| formula | system | functional | remark | result |
|---|---|---|---|---|
| surface of dried amorphous SiO₂, with exposed Si atoms under strain and 1.4 free OH per square nanometre | O atom (in CH3O; bonded to C, and to Si of the surface; accepting an H bond from O) of reacted Hf(OMe)4 (split into C3H9HfO3 (on O and Si) and CH3O (on Si)), 0.69 nm⁻² coverage | PBEsol ΔSCF on r²SCAN+rVV10 geometries | its lab check passed, but had no case like this; one small patch, and a learned potential made the glass; the surface is metastable, as it has a lower form; other products may be lower | core-level O 1s binding energy (from the vacuum level of the adsorbate-free surface, calibrated to one measured line) 538.09 eV; core-level O 1s binding-energy shift (relative to the substrate's own line) -0.08 eV |
| clean Ir(111) | O atom (bonded to N) of intact adsorbed NO, 0.98 nm⁻² coverage | r²SCAN ΔSCF on r²SCAN+rVV10 geometries | - | core-level O 1s binding energy (from the Fermi level, calibrated to one measured line) 530.45 eV |
| hydroxylated monoclinic HfO2(-111), with 2.3 terminal OH and 2.3 bridging OH per nm² | O atom (in C2H6HfO2; bonded to C and Hf, and to Hf of the surface) of the adsorbed product of the step O-H* + O-Hf(OMe)3* → (O)2Hf(OMe)2* + MeOH (earlier: Hf(OMe)4 monomer binds at O-H and loses OMe as MeOH), coverage 0.76 per nm² | r²SCAN ΔSCF on r²SCAN+rVV10 geometries | its lab check passed, but had no case like this; the product may have lower forms | core-level O 1s binding energy (from the vacuum level of the adsorbate-free surface, calibrated to one measured line) 536.42 eV; core-level O 1s binding-energy shift (relative to the substrate's own line) 1.22 eV; initial-state part of the O 1s shift (relative to the substrate's own line) 0.43 eV; final-state (screening) part of the O 1s shift (relative to the substrate's own line) 0.79 eV |
| OH-terminated amorphous Al₂O₃ (7.2 OH nm⁻²) | surface O atom (bonded to 3 Al; accepting an H bond from O; 2.9 Å below the adsorbate-free surface's top heavy atom) beside intact adsorbed SiH2, 0.90 nm⁻² coverage | PBEsol ΔSCF on r²SCAN+rVV10 geometries | its lab check passed, but had no case like this; one small patch, and a learned potential made the glass; the surface is metastable, as it has a lower form; at best metastable, as a reacted form is lower; a bond of the surface opens | core-level O 1s binding energy (from the vacuum level of the adsorbate-free surface, calibrated to one measured line) 536.05 eV; core-level O 1s binding-energy shift (relative to the substrate's own line) 0.01 eV |